Simulation summary

According to LDA (VWN), MoSb$_{2}$ in Pnnm has a theoretical band gap of 0.00 eV.